First-principles data

CdZn2S3 in R3m by B1WC => calculated largest spacing between adjacent energy levels near the Fermi level 2.533 eV, calculated energy gap between occupied and unoccupied states 2.533 eV
Na4UO5 in I4/m, (0 0 1) face, t_film = 4.6 Å by r²SCAN => calculated minimum direct energy gap 2.470 eV
ZrNbTi6Si8 in P2/m, neutral Ti vacancy (site 4 of 4), 32-atom cell by r²SCAN => average nearest-neighbor outward relaxation at the defect site -0.081 angstrom, maximum change in position of a host atom 0.250 angstrom
In3Te in Pnma, (0 0 1) face, t_film = 16.1 Å by r²SCAN (remark: doubtful) => E_surf 0.3 J/m^2
In3AlN4 in Pmm2, neutral Li interstitial, 32-atom cell, from the pure elements by LDA (remark: doubtful: it includes the strain energy of another functional's geometry) => E_form -0.5 eV
In4GaAs5 in Cm, neutral vacant indium site (site 4 of 4), supercell of 30 atoms by r2SCAN0 (remark: doubtful) => total spin moment ms of the cell 3 μ_B
MnBiO4, (110) film, about 8 Å thick (on the ordered crystal's own axes), with S for the outermost O by HSE06 => DOS near EF (about ±0.2 eV) 0.177 states/eV per atom, spin polarization ratio near the Fermi energy 100 %, max. atomic spin moment ms 2.419 μ_B
Sc4As3Te in Cmmm, phosphorus dopant on a tellurium site, on 1 of 4 sublattice sites by PBEsol => energy of substitution -0.6 eV
CaNbRh2 in P4/mmm, (110) surface, 6.7 Å film by HSE06 (remark: doubtful: it includes the strain energy of another functional's geometry) => E_surf 1.4 J/m^2
Mg2Co3Ga in R-3m, nickel dopant on a cobalt site, on 1 of 12 sublattice sites by PBEsol => DOS near EF (about ±0.4 eV) 0.888 states/eV per atom, spin polarization ratio near the Fermi energy -52.58 %, total spin moment ms of the cell 12.6 μ_B, max. atomic spin moment ms 1.250 μ_B
ZnTe in R-3m, sheet, 3-layer by rSCAN => hole eff. mass (directional harmonic avg.) 0.237 m_e
Pd9Sn2Pb in P-3m1 by r²SCAN => formation energy -0.4 eV per atom
Pb2Bi2S5 in P-3m1 by LAK (remark: doubtful: it includes the strain energy of another functional's geometry) => formation energy -0.5 eV per atom
Hf2SnGeO8 in I-4m2 by mBEEF => hole eff. mass (directional harmonic avg.) 1.602 m_e
MgHf12In3 in P4/mmm, zirconium dopant on a hafnium site (site 4 of 5), Zr doping level: 8.33% by vdW-DF3-opt1 => DOS near EF (about ±0.4 eV) 0.879 states/eV per atom
HfTi4C5 in I4/m by HSE12s => DOS near EF (about ±0.4 eV) 0.099 states/eV per atom